According to r²SCAN, Mn2Co (C2/m) (remark: metallic, and in good metals electrons carry most of the heat) has a bulk over shear modulus of 1.75, a longitudinal sound speed of 5.22 km/s, a transverse sound speed of 2.97 km/s, a mean sound speed of 3.30 km/s, a Debye temperature of 423 K and a minimum lattice thermal conductivity of 1.1 W/(m K).
According to r2SCAN+rVV10, monoclinic CaLa2ScTe4 (P2/m, no. 10) has a reflectance (450 nm) of 21 %, a reflectance (550 nm) of 12 %, a reflectance (633 nm) of 14 % and a reflectance (650 nm) of 15 %.